Calculated properties

AcTlI, neutral Tl-on-I antisite in a sheet, 24-atom cell by HSE06 -> thickness d from the bottommost to the topmost atom 8.615 Å, average nearest-neighbor outward relaxation at the defect site 0.086 Å, max. displacement of host atoms 0.160 Å
WSSe, Sb substitutional on W (next to 4 S and 2 Se) in a sheet, 12.5% Sb substitution by r2SCAN -> thickness d from the bottommost to the topmost atom 3.287 Å, doped-site bond distance d_avg, averaged over the 6 nearest neighbours 2.665 Å, relative change in area per atom 5.962 %
RhPoBr, neutral Po vacancy in a sheet, simulation box of 36 atoms by HSE06 -> thickness d from the bottommost to the topmost atom 3.050 Å, average nearest-neighbor outward relaxation at the defect site -0.062 Å, max. displacement of host atoms 0.202 Å
ScSe2, neutral Se vacancy (4-fold site) in a sheet, 36-atom cell by HSE06 -> thickness d from the bottommost to the topmost atom 3.357 Å, max. displacement of host atoms 1.141 Å